Mo(C₆H₆)_ads → Mo_ads + C₆H₆_ads on molybdenum (321) by harmonic transition-state theory on rev-vdW-DF2 (remark: this method missed its lab check on barriers) -> log10 of the reverse rate constant in s⁻¹ at 300 °C, per site at unit coverages 10.1
elementary step O₂* → 2O* on Rh(211) in the presence of 2.8 CH₂CHCH₂* per nm², slab area 1.07 × 10⁻¹⁴ cm² per cell by harmonic transition-state theory on RPBE//rev-vdW-DF2 (remark: the layer rearranges into a higher form than its reference, and a lower one may exist) -> log10 of the reverse rate constant in s⁻¹ at 300 °C, per site at unit coverages -3.9
reaction Ru(cymene)(chd)* + O* → Ru(cyclo[CH2CHCHCHCHCH])(cymene)* + OH* on Ru(10-11), chd: 1,3-cyclohexadiene, cymene: p-cymene by harmonic transition-state theory on rev-vdW-DF2 (remark: this method missed its lab check on barriers; an adsorbate's ring lies on the surface, and has nearly left its metal) -> log10 of the reverse rate constant in s⁻¹ at 300 °C, per site at unit coverages -28.1
reaction Ir(EtCp)(cod)* → Ir(EtCp)* + cod* on Ir(100), cod: 1,5-cyclooctadiene by harmonic transition-state theory on RPBE//rev-vdW-DF2 (remark: only an estimate, as no saddle converged) -> log10 of the reverse rate constant in s⁻¹ at 300 °C, per site at unit coverages -38.7, log10 of the reaction probability per incident gas molecule at 300 °C -33.9